First-principles data

At the PBE level, Fe₂RuPd₂Ni₃ intermetallic in Pmm2 (+0.75% biaxial strain in the (010) plane) shows a density of states N(E) averaged over approximately E_F ± 0.2 eV of 1.077 states/eV per atom, a spin polarisation of the electronic states near the Fermi level of -13.65 %, a maximum site-projected spin moment of 3.063 μB, an E_strain of 0.963 meV per atom and an average of the two in-plane principal stresses (tension taken as positive) of 1.827 GPa. According to PBE+D3(BJ), rhombohedral Bi (remark: doubtful) has a density of states N(E) averaged over approximately E_F ± 0.2 eV of 0.065 states/eV per atom. According to HSE06, luzonite AlGa₃As₄ has a computed electronic band gap of 1.67 eV. As measured, Ga0.75Al0.25As (alloy, F-43m) has a band gap of 1.81 eV (film, 300 K, direct, reflectivity). At the PBE level, Si₄Ge₃Sn in Pm (remark: doubtful: the gap is so narrow that the bands may be crossed or inverted) shows a computed direct band gap of 0.098 eV. At the PBE level, PrMnCo intermetallic in Ima2 (remark: doubtful) shows a net magnetization of 0.00 μB/atom. At the HSE06 level, thiospinel MgCr₂S₄ shows a maximum site-projected spin moment of 3.130 μB. According to PET-OMAD-S (machine-learned potential), SnGe₂SeTe₂ in P3m1 (+0.75% biaxial strain in the (0001) plane) has a cell volume per atom of 26.4 Å³/atom. According to r²SCAN, rutile TiO2 in P42/mnm has a computed direct band gap of 2.144 eV. As measured, TiO2 (P42/mnm) has a smallest direct gap of 3.2 eV (rutile).